Simulation summary

clean (2 × 1) Si(001) surface, band of the Ge-B stretch of BH2 bonded to two Ge (mixed with the skeletal bend at GeH bonded to B, Ge and two Si; the higher in wavenumber of 2 such; one mode per cell) at the reacting site after the step BH3(g) → BH2* + H* (at the two atoms of one dimer (bare Ge and bare Ge)), A$_{cell}$ = 2.4 nm²; PBEsol (remark: the product may have lower forms); harmonic vibrational frequency: 581 1/cm